Simulation summary

tetragonal Au4Ba5Zn (P4/mmm)
functional: r²SCAN
Ba 5d partial density of states at the Fermi level per eV per Ba atom: 1.06
Au 5d partial density of states at the Fermi level per eV per Au atom: 0.054
Zn 3d partial density of states at the Fermi level per eV per Zn atom: 0.007

NaMnAs (P4/nmm)
functional: r²SCAN
Mn quadrupolar coupling constant C_Q (absolute value): 14.5 MHz
highest Mn NQR frequency: 4.36 MHz
V_zz(As): -1.41 ×10²¹ V/m²
EFG asymmetry parameter η at the As site: 0.00
As quadrupolar coupling constant C_Q (absolute value): 10.6 MHz
highest As NQR frequency: 5.31 MHz

tetragonal Ca2YZn (P4mm)
functional: r²SCAN
average QTAIM charge of Ca: 1.00 e
average QTAIM charge of Y: 0.20 e
average QTAIM charge of Zn: -2.20 e

tetragonal Co3Fe2 (I4/mmm)
functional: r²SCAN
shear modulus μ: 121 GPa
Young modulus: 303 GPa
Poisson ratio: 0.25
ρ: 8.48 g/cm^3
bulk modulus: 202 GPa
universal elastic anisotropy index: 0.44

rhombohedral AmLi3Te3 (R-3)
functional: r2SCAN+rVV10
net magnetization: 0.9 μB/atom

tetragonal Ba4CaMg5 (P4/mmm)
functional: r²SCAN
ω_p: 3.55 eV
v_F,rms: 4.94 ×10⁵ m/s
resistivity–mean free path product (ρλ): 20.2 ×10⁻¹⁶ Ω m²
ω_p,min: 3.23 eV
Drude plasma energy (maximum over directions): 3.69 eV
ρλ product along the best axis: 18.2 ×10⁻¹⁶ Ω m²

BaNdMn2O6 (P4/mmm)
functional: r2SCAN+U
absorption cross section per particle volume (C_abs/V) for a small sphere immersed in water, 400 to 700 nm: 14 μm²/μm³
absorption cross section per particle volume (C_abs/V) for a small sphere immersed in water, 700 to 1350 nm: 23 μm²/μm³

Ce6MnSi2S14 (P3)
functional: r²SCAN
formation energy per atom: -1.9 eV per atom

orthorhombic B4Ir3Ru2Y2 (Fmmm)
functional: r²SCAN
remark: metallic, and in good metals electrons carry most of the heat
Pugh's ratio B/G: 2.06
speed of longitudinal sound waves: 5.74 km s⁻¹
transverse wave speed c_T: 3.11 km s⁻¹
Debye velocity: 3.47 km s⁻¹
θ_D: 432 K
minimal lattice thermal conductivity (k_min): 1.2 W m⁻¹ K⁻¹

Sc6RuPt5 (Cmmm)
functional: r²SCAN
Sc 3d partial density of states at the Fermi level per eV per Sc atom: 0.42
Ru 4d partial density of states at the Fermi level per eV per Ru atom: 0.65
Pt 5d partial density of states at the Fermi level per eV per Pt atom: 0.28

tetragonal AuGa2Te4 (P-42m)
functional: r2SCAN+rVV10
gold 5d occupation number per atom: 9.7
occupied Au 5d band center relative to the Fermi level: -4.02 eV
gallium 4s occupation number per atom: 1.2
occupied Ga 4s band center relative to the Fermi level: -7.16 eV
gallium 4p occupation number per atom: 1.9
tellurium 5s occupation number per atom: 1.7

tetragonal Cu2Pd5SbSr2 (P4/mbm)
functional: r²SCAN
palladium 4d occupation number per atom: 9.5
occupied Pd 4d band center relative to the Fermi level: -2.75 eV
copper 3d occupation number per atom: 9.8
occupied Cu 3d band center relative to the Fermi level: -2.67 eV
antimony 5s occupation number per atom: 1.7
occupied Sb 5s band center relative to the Fermi level: -9.62 eV